DFT results

| compound | system | functional | mean Bader charge of Zn [e] | mean Bader charge of Na [e] | mean Bader charge of O [e] |
|---|---|---|---|---|---|
| rock-salt ZnO with 4.17% of the cations replaced by Na and 2.08% of the O atoms removed for charge neutrality | stress-free, one quasi-random Zn46Na2O47 cell | r²SCAN+rVV10 | 1.32 | 0.85 | -1.33 |